Simulation summary

Formula & Space group & Theory & Remark & top zone-centre optical mode [cm^-1] \\
\hline
Pd4Se3S5 & R3 & PET-OMat-S (machine-learned potential) & without LO-TO splitting & 427 \\